- second intermediate in the aqueous cleavage of the Si-Si bond of SiF-Si at a corner of a ten-atom cage cut from silicon and capped with H, as on a (111) face (a cluster model of silicon) by F⁻ with NH4⁺, 3 further explicit waters, etchant at 1 mol/L, its parts already together, associative path; at this point: with the bond broken and a new group on the center: ωB97M-V/SMD//B3LYP-D4 IAO net charge q(Si) of the central atom 1.16 e, IAO charge on the leaving Si -0.30 e, Si–O Wiberg index for the newly created bond 0.36